PuIr3B2 (P6/mmm), +2.4% biaxial strain in the (0001) plane by DFT (PBEsol) -> lowest q = 0 optical phonon frequency ν_opt (minus sign if imaginary) 81.60 cm^-1
rhombohedral SrCoCuZn (R3m, no. 160) by MACE-MPA-0 (machine-learned potential) -> lowest q = 0 optical phonon frequency ν_opt (minus sign if imaginary) 67.56 cm^-1
monoclinic RbNbP2O8 (C2/m, no. 12) by PET-OMAD-S (machine-learned potential) -> lowest q = 0 optical phonon frequency ν_opt (minus sign if imaginary) 38.33 cm^-1
rock-salt NpS, +1.6% isotropic strain within the (001) plane by DFT (PBEsol) -> lowest q = 0 optical phonon frequency ν_opt (minus sign if imaginary) 287.7 cm^-1
C6H14N4O4Te2 (P-1), at 0.5 GPa by rVV10 -> lowest q = 0 optical phonon frequency ν_opt (minus sign if imaginary) 44.11 cm^-1
orthorhombic Ag2PdO2 (Immm, no. 71) by r2SCAN meta-GGA -> lowest q = 0 optical phonon frequency ν_opt (minus sign if imaginary) 34.14 cm^-1
orthorhombic TaPtCu2 (Pmmn, no. 59) by SevenNet-l3i5 (machine-learned potential) -> lowest q = 0 optical phonon frequency ν_opt (minus sign if imaginary) 65.09 cm^-1
tetragonal CoNi12Ag3 (P4/mmm, no. 123) by DFT (PBEsol) -> lowest q = 0 optical phonon frequency ν_opt (minus sign if imaginary) 73.76 cm^-1
tetragonal Zr5Se4 (I4/m, no. 87) by MACE-MPA-0 (machine-learned potential) -> lowest q = 0 optical phonon frequency ν_opt (minus sign if imaginary) 83.37 cm^-1
Pb3ZnS2Se2 (R3m) by PET-MAD-S 1.6 (machine-learned potential) -> lowest q = 0 optical phonon frequency ν_opt (minus sign if imaginary) -37.02 cm^-1
Ag2HfSe3 (Cmc21) by MACE-MPA-0 (machine-learned potential) -> lowest q = 0 optical phonon frequency ν_opt (minus sign if imaginary) 20.77 cm^-1
GaCdBi2 (Fm-3m) by SevenNet-l3i5 (machine-learned potential) -> lowest q = 0 optical phonon frequency ν_opt (minus sign if imaginary) -25.27 cm^-1